Within RPBE//rev-vdW-DF2, HF* dissociation to F* and H* on the Mo(321) surface (remark: not checked against measurements) is found to have a ΔE_rxn (species adsorbed separately) of -2.09 eV.
Within r2SCAN+rVV10//rev-vdW-DF2, the step in which adsorbed CH3NC and adsorbed O react to give adsorbed CH2NC and adsorbed OH on Ru(0001) (remark: not checked against measurements) is found to have a ΔE_rxn (species adsorbed separately) of 0.78 eV.
The reaction O-H* + Hf(NMe2)4 → O-Hf(NMe2)3* + HNMe2 (Hf(NMe2)4 = tetrakis(dimethylamido)hafnium) at a full inhibitor layer of methanesulfonic acid (bound by MeSO3H + OH* → CH3SO3* + H2O; 3.4 per nm²) on amorphous SiO2 surface with an OH density of 4.1 nm⁻² (supercell area of 1.45 nm²) was studied in optB88-vdW//r2SCAN+rVV10 (remark: not checked against measurements; one patch of a glass that a learned potential made; the slab has a lower form), where its reaction energy including product desorption, relative to the separated reactants equals -0.61 eV.